First-principles data

Q: What does r²SCAN give for LaAuSb2 in P4/nmm (element: Au)?
A: The average Au 4f7/2 screening shift is 0.19 eV.